We ran PBEsol + Landauer transport on N at the Σ9 (221)[1-10] symmetric tilt grain boundary in fcc Cu (interstitial, 5.21 solute atoms per nm²) (remark: the same calculation in r2SCAN missed its lab check on pure metals' clean boundaries) and found that its additional specific resistance due to the solute is 0.527 fΩ m², its AR is 0.772 fΩ m², its electron reflection coefficient R (mean) is 46.8 % and its area-normalized Landauer conductance is 0.6067 ×10¹⁵ S/m².
When Ta at the Σ9 (221)[1-10] symmetric tilt grain boundary in bcc Mo (substituting for Mo, 3.36 solute atoms per nm²) is calculated with r2SCAN + Landauer transport (remark: this method missed its lab check on pure metals' clean boundaries; may not be converged), the additional specific resistance due to the solute is -0.174 fΩ m², the AR is 0.720 fΩ m², the electron reflection coefficient R (mean) is 46.3 % and the area-normalized Landauer conductance is 0.6432 ×10¹⁵ S/m².
When C guest atoms at the symmetric (11-22)[1-100] tilt boundary of hcp Ru (solute in interstitial positions, 4.23 per nm² of boundary area) is calculated with r2SCAN + Landauer transport (remark: this method missed its lab check on pure metals' clean boundaries; may not be converged), the additional specific resistance due to the solute is 0.020 fΩ m², the AR is 0.412 fΩ m², the electron reflection coefficient R (mean) is 40.8 % and the area-normalized Landauer conductance is 0.9923 ×10¹⁵ S/m².